| Crystal | Space group | Case | Theory | Distance from Si to its nearest atom (at the core, charge -1) [Å] | Löwdin charge of Si (at the core, charge -1) [e] | Distance of its best site from the core's centre (charge -1) [Å] | Excess Voronoi volume of its best site in the clean core (charge -1) [%] |
|---|---|---|---|---|---|---|---|
| GaSb (gallium antimonide) | #216 | silicon on the gallium sublattice at the Sb-core 90° Shockley partial dislocation, Burgers vector 1/6⟨112⟩, line along ⟨110⟩, glide plane (111), core structure: glide set, with the double-period reconstruction, one defect per 17.3 Å of line | r2SCAN | 2.57 | -0.01 | 4.8 | -2.4 |